DFT results

Hf6NiSe2 (P31m), neutral H interstitial, 27-atom cell by r2SCAN -> maximum host-atom displacement 0.071 Å
Ti3FePd12 (P-6m2), neutral boron interstitial, 48-atom cell by r2SCAN -> maximum host-atom displacement 0.101 Å
MgSn2O3 (Pmmn), neutral magnesium self-interstitial, 24-atom cell by r²SCAN+D3(BJ) -> maximum host-atom displacement 2.533 Å
In2Al5P2As5 (Cm), neutral indium self-interstitial, 42-atom cell by r2SCAN -> maximum host-atom displacement 0.505 Å
LaZnAl (Pnma), neutral oxygen interstitial, 24-atom cell by r2SCAN -> maximum host-atom displacement 0.269 Å
K3CaHP2O8 (C2/m), neutral helium interstitial, 30-atom cell by HSE06 -> maximum host-atom displacement 0.690 Å
Na2HgBr4 (Cmmm), neutral mercury self-interstitial, 28-atom cell by r2SCAN -> maximum host-atom displacement 0.129 Å
Mg2CdZnSe4 (P3m1), neutral O interstitial, 32-atom cell by r2SCAN -> maximum host-atom displacement 0.761 Å
CaLaGaSi (Amm2), neutral He interstitial, 28-atom cell by r2SCAN -> maximum host-atom displacement 0.051 Å
Al3NP2 (P63mc), neutral aluminum vacancy (next to 1 N), 48-atom cell by r2SCAN -> maximum host-atom displacement 0.198 Å
La3Bi2Te (Immm), neutral tellurium self-interstitial, 30-atom cell by r2SCAN -> maximum host-atom displacement 0.412 Å
K2AgCoH6 (P-3m1), neutral Co interstitial, 30-atom cell by PBEsol -> maximum host-atom displacement 0.861 Å
Sr3Au9Ag2 (C2/m), neutral boron interstitial, 28-atom cell by PBEsol -> maximum host-atom displacement 0.449 Å
TiSnSe2Te2 (P2/m), neutral Sn interstitial, 24-atom cell by r²SCAN+D3(BJ) -> maximum host-atom displacement 0.331 Å
AuRhO2 (P63/mmc), neutral Au interstitial, 32-atom cell by r2SCAN -> maximum host-atom displacement 1.213 Å
ordered NbS0.5Se1.5 (P-6m2), neutral nitrogen interstitial, 36-atom cell by r²SCAN+D3(BJ) -> maximum host-atom displacement 0.722 Å